Simulation summary

r2SCAN-D4/SMD//B3LYP-D4 with no outer waters and a literature proton hydration energy predicts that [Ce(C$_{6}$H$_{5}$O$_{7}$)(H$_{2}$O)$_{6}$] = [Ce(C$_{6}$H$_{5}$O$_{7}$)(OH)(H$_{2}$O)$_{4}$]⁻ + H$_{2}$O + H⁺ in water (ligand, in any protonation state: citrate) (remark: the same calculation in ωB97M-V/SMD missed its lab check; the method's mean absolute error on like measurements is 4.0 log units; Ce's f orbital was held fixed, which can move it by several kJ/mol) has a dissociation constant (pKa, 25 °C) of 11.1.

ωB97M-V/SMD//B3LYP-D4 with 12 explicit outer waters gives [Mg(C$_{4}$H$_{5}$O$_{6}$)(H$_{2}$O)$_{5}$]⁺(aq) = [Mg(C$_{4}$H$_{4}$O$_{6}$)(H$_{2}$O)$_{5}$](aq) + H⁺(aq) (ligand, in any protonation state: L-tartrate) (remark: this method missed its lab check; the method's mean absolute error on like measurements is 1.6 log units) a dissociation constant (pKa, 25 °C) of -0.9 and a standard Gibbs free energy of reaction at 25 °C of -5.1 kJ/mol.

PBE0-D3(BJ)/SMD//B3LYP-D4 with no outer waters and a literature proton hydration energy predicts that the loss of H⁺ from [La(C$_{3}$H$_{3}$O$_{4}$)(H$_{2}$O)$_{8}$]²⁺ to form [La(C$_{3}$H$_{2}$O$_{4}$)(H$_{2}$O)$_{8}$]⁺ in aqueous solution (ligand, in any protonation state: malonate) (remark: the same calculation in ωB97M-V/SMD missed its lab check; the method's mean absolute error on like measurements is 4.1 log units) has a dissociation constant (pKa, 25 °C) of 4.4.

ωB97M-V/SMD//B3LYP-D4 with no outer waters and a literature proton hydration energy predicts that the aqueous equilibrium [La(C6H5O7)(H2O)6] ⇌ [La(C6H5O7)(OH)(H2O)5]⁻ + H⁺ (ligand, in any protonation state: citrate) (remark: this method missed its lab check; the method's mean absolute error on like measurements is 4.1 log units) has a dissociation constant (pKa, 25 °C) of 13.7 and a standard Gibbs free energy of reaction at 25 °C of 78.2 kJ/mol.

ωB97M-V/SMD//B3LYP-D4 with no outer waters and a literature proton hydration energy predicts that the formation of [Ru(C$_{3}$H$_{2}$O$_{4}$)$_{2}$(OH)(H$_{2}$O)]²⁻(aq) and H⁺(aq) from [Ru(C$_{3}$H$_{2}$O$_{4}$)$_{2}$(H$_{2}$O)$_{2}$]⁻(aq) (ligand, in any protonation state: malonate) (remark: this method missed its lab check; the method's mean absolute error on like measurements is 4.1 log units) has a dissociation constant (pKa, 25 °C) of 4.7 and a standard Gibbs free energy of reaction at 25 °C of 26.7 kJ/mol.

PBE0-D3(BJ)/SMD//B3LYP-D4 with 12 explicit outer waters predicts that [Ru(C$_{2}$H$_{3}$O$_{2}$)(H$_{2}$O)$_{5}$]⁺(aq) = [Ru(C$_{2}$H$_{3}$O$_{2}$)(OH)(H$_{2}$O)$_{4}$](aq) + H⁺(aq) (ligand, in any protonation state: acetate) (remark: the same calculation in ωB97M-V/SMD missed its lab check; the method's mean absolute error on like measurements is 2.2 log units) has a dissociation constant (pKa, 25 °C) of 8.9.

LC-ωPBE-D3(BJ)/SMD//B3LYP-D4 with no outer waters and a literature proton hydration energy gives the acid–base equilibrium [Ce(C$_{4}$H$_{5}$O$_{6}$)(H$_{2}$O)$_{6}$]³⁺ ⇌ H⁺ + [Ce(C$_{4}$H$_{4}$O$_{6}$)(H$_{2}$O)$_{6}$]²⁺ in aqueous medium (ligand, in any protonation state: L-tartrate) (remark: the same calculation in ωB97M-V/SMD missed its lab check; the method's mean absolute error on like measurements is 4.1 log units) a dissociation constant (pKa, 25 °C) of -2.9.

PBE0-D3(BJ)/SMD//B3LYP-D4 with 12 explicit outer waters predicts that [Ag(CH$_{2}$N$_{5}$)(H$_{2}$O)] = [Ag(CH$_{2}$N$_{5}$)(OH)]⁻ + H⁺ in aqueous solution (ligand, in any protonation state: 5-aminotetrazolate) (remark: the same calculation in ωB97M-V/SMD missed its lab check; the method's mean absolute error on like measurements is 2.2 log units) has a dissociation constant (pKa, 25 °C) of 8.5.

PBE0-D3(BJ)/SMD//B3LYP-D4 with no outer waters and a literature proton hydration energy predicts that the aqueous equilibrium [Cd(C6H5O2)(H2O)4]⁺ ⇌ [Cd(C6H4O2)(H2O)3] + H2O + H⁺ (ligand, in any protonation state: catecholate) (remark: the same calculation in ωB97M-V/SMD missed its lab check; the method's mean absolute error on like measurements is 4.1 log units) has a dissociation constant (pKa, 25 °C) of 9.0.

ωB97M-V/C-PCM//B3LYP-D4 with no outer waters and a literature proton hydration energy gives [Ti(C$_{2}$H$_{4}$NO$_{2}$)$_{2}$(OH)$_{2}$] = [TiO(C$_{2}$H$_{4}$NO$_{2}$)$_{2}$(OH)]⁻ + H⁺ in aqueous solution (ligand, in any protonation state: glycinate) (remark: the same calculation in ωB97M-V/SMD missed its lab check) a dissociation constant (pKa, 25 °C) of 7.3.

ωB97M-V/C-PCM//B3LYP-D4 with no outer waters and a literature proton hydration energy predicts that the aqueous equilibrium [Mg(C6H5O7)(H2O)3]⁻ ⇌ [Mg(C6H5O7)(OH)(H2O)2]²⁻ + H⁺ (ligand, in any protonation state: citrate) (remark: the same calculation in ωB97M-V/SMD missed its lab check) has a dissociation constant (pKa, 25 °C) of 14.8.

ωB97M-V/C-PCM//B3LYP-D4 with no outer waters and a literature proton hydration energy predicts that [Co(C$_{2}$H$_{5}$O$_{7}$P$_{2}$)(H$_{2}$O)$_{3}$] = [Co(C$_{2}$H$_{4}$O$_{7}$P$_{2}$)(H$_{2}$O)$_{3}$]⁻ + H⁺ in aqueous solution (ligand, in any protonation state: 1-hydroxyethane-1,1-diphosphonate) (remark: the same calculation in ωB97M-V/SMD missed its lab check; a ligand is largely a radical, so the oxidation state is only formal) has a dissociation constant (pKa, 25 °C) of 1.5.

r2SCAN-D4/SMD//B3LYP-D4 with no outer waters and a literature proton hydration energy predicts that the aqueous equilibrium [Ga(C3H4N2)2(H2O)4]³⁺ ⇌ [Ga(C3H4N2)2(OH)(H2O)3]²⁺ + H⁺ (ligand, in any protonation state: imidazole) (remark: the same calculation in ωB97M-V/SMD missed its lab check; the method's mean absolute error on like measurements is 4.0 log units) has a dissociation constant (pKa, 25 °C) of -2.3.

LC-ωPBE-D3(BJ)/SMD//B3LYP-D4 with no outer waters and a literature proton hydration energy predicts that [Mn(C$_{2}$HO$_{4}$)(H$_{2}$O)$_{4}$]⁺(aq) = [Mn(C$_{2}$O$_{4}$)(H$_{2}$O)$_{4}$](aq) + H⁺(aq) (ligand, in any protonation state: oxalate) (remark: the same calculation in ωB97M-V/SMD missed its lab check; the method's mean absolute error on like measurements is 4.1 log units) has a dissociation constant (pKa, 25 °C) of 1.1.

ωB97M-V/C-PCM//B3LYP-D4 with no outer waters and a literature proton hydration energy gives [Ba(C$_{2}$H$_{3}$O$_{2}$)(H$_{2}$O)$_{8}$]⁺(aq) ⇌ [Ba(C$_{2}$H$_{3}$O$_{2}$)(OH)(H$_{2}$O)$_{4}$](aq) + 3 H$_{2}$O + H⁺(aq) (ligand, in any protonation state: acetate) (remark: the same calculation in ωB97M-V/SMD missed its lab check) a dissociation constant (pKa, 25 °C) of 17.8.

ωB97M-V/SMD//B3LYP-D4 with no outer waters and a literature proton hydration energy gives the aqueous equilibrium [Sc(C6H6O7)(H2O)4]⁺ ⇌ [Sc(C6H5O7)(H2O)4] + H⁺ (ligand, in any protonation state: citrate) (remark: this method missed its lab check; the method's mean absolute error on like measurements is 4.1 log units) a dissociation constant (pKa, 25 °C) of 0.1 and a standard Gibbs free energy of reaction at 25 °C of 0.5 kJ/mol.